* a-SiO2 surface with an areal OH density of 4.1 × 10¹⁴ cm⁻², reaction (O)2ZrCl2* + H2O → (O)2ZrCl(OH)* + HCl (co-reactant's ligand exchange; following O-H* + ZrCl4 → O-ZrCl3* + HCl and then O-H* + O-ZrCl3* → (O)2ZrCl2* + HCl; the grafted Zr is bonded to two O and one OH of the surface), simulation cell of area 1.45 nm²: RPBE//r2SCAN+rVV10 (remark: r2SCAN+rVV10 missed its lab check on barriers; one patch of a glass that a learned potential made) forward barrier from the adsorbed state 1.15 eV, E(TS) − E(separated reactants) 0.26 eV, back-reaction barrier from the surface-bound products 0.04 eV, overall barrier E_b (biggest climb from any state to a downstream state, up to and including desorption) 1.17 eV